compound  space group  functional  remark  result
ClGdSe  Pmmn, #59  r²SCAN+rVV10  -  maximum atomic magnetic moment μ_max 6.96 Bohr magnetons; spontaneous magnetization 0.00 T; energy change from FM to the most stable non-FM ordering -4 meV per magnetic atom
Bi2FeMnO6  Cm, #8  r²SCAN+U+rVV10  -  maximum atomic magnetic moment μ_max 3.79 Bohr magnetons; spontaneous magnetization 0.09 T; energy change from FM to the most stable non-FM ordering -71 meV per magnetic atom
AsInMn2Te  I4mm, #107  r²SCAN  -  maximum atomic magnetic moment μ_max 3.99 Bohr magnetons; spontaneous magnetization 0.00 T; energy change from FM to the most stable non-FM ordering -394.9 meV per magnetic atom
FeLiPd6  Fm-3m, #225  GGA-PBE  -  maximum atomic magnetic moment μ_max 3.26 Bohr magnetons; spontaneous magnetization 0.43 T; spin polarization ratio at the Fermi energy (absolute value) 12 %; energy change from FM to the most stable non-FM ordering 68 meV per magnetic atom
Cs5GdS4  P21212, #18  GGA-PBE  -  maximum atomic magnetic moment μ_max 6.90 Bohr magnetons; spontaneous magnetization 0.18 T; energy change from FM to the most stable non-FM ordering 0.0 meV per magnetic atom
Cl12Fe2Mn3  R-3, #148  r²SCAN+rVV10  -  maximum atomic magnetic moment μ_max 4.35 Bohr magnetons; spontaneous magnetization 0.16 T; energy change from FM to the most stable non-FM ordering -172.4 meV per magnetic atom
Al4Co2Ga  C2/m, #12  r²SCAN  -  maximum atomic magnetic moment μ_max 0.47 Bohr magnetons; spontaneous magnetization 0.09 T; spin polarization ratio at the Fermi energy (absolute value) 10 %; energy change from FM to the most stable non-FM ordering 13 meV per magnetic atom
CrVTe2I  Pnma  r²SCAN+rVV10  -  maximum atomic magnetic moment μ_max 3.27 Bohr magnetons; spontaneous magnetization 0.53 T; energy change from FM to the most stable non-FM ordering 10.7 meV per magnetic atom
As6Mg4Ru7  Im-3m, #229  GGA-PBE  -  maximum atomic magnetic moment μ_max 0.27 Bohr magnetons; spontaneous magnetization 0.08 T; spin polarization ratio at the Fermi energy (absolute value) 72 %; energy change from FM to the most stable non-FM ordering 7 meV per magnetic atom
AlFe2W  Fm-3m, #225  r²SCAN  -  maximum atomic magnetic moment μ_max 1.86 Bohr magnetons; spontaneous magnetization 0.00 T; spin polarization ratio at the Fermi energy (absolute value) 0.0 %; energy change from FM to the most stable non-FM ordering -180 meV per magnetic atom
AlF5MnO  Pc, #7  r²SCAN+U  -  maximum atomic magnetic moment μ_max 2.30 Bohr magnetons; spontaneous magnetization 0.00 T; energy change from FM to the most stable non-FM ordering -11.8 meV per magnetic atom
MgO6VY2  P21/c, #14  r²SCAN+U  -  maximum atomic magnetic moment μ_max 0.79 Bohr magnetons; spontaneous magnetization 0.11 T; energy change from FM to the most stable non-FM ordering 1 meV per magnetic atom
B2CrFeO6  P21/c, #14  r²SCAN+rVV10  -  maximum atomic magnetic moment μ_max 3.93 Bohr magnetons; spontaneous magnetization 0.00 T; energy change from FM to the most stable non-FM ordering -93 meV per magnetic atom
TaNiIr2  Pmma  r²SCAN  -  maximum atomic magnetic moment μ_max 0.28 Bohr magnetons; spontaneous magnetization 0.00 T; spin polarization ratio at the Fermi energy (absolute value) 0.0 %; energy change from FM to the most stable non-FM ordering 0.0 meV per magnetic atom
wurtzite manganese(II) selenide  -  r²SCAN+rVV10  -  maximum atomic magnetic moment μ_max 4.24 Bohr magnetons; spontaneous magnetization 0.00 T; energy change from FM to the most stable non-FM ordering -134.2 meV per magnetic atom
Ti2SnB  P-6m2  r²SCAN  the magnetic order is undecided  maximum atomic magnetic moment μ_max 0.22 Bohr magnetons; spontaneous magnetization 0.10 T; spin polarization ratio at the Fermi energy (absolute value) 34 %; energy change from FM to the most stable non-FM ordering 3 meV per magnetic atom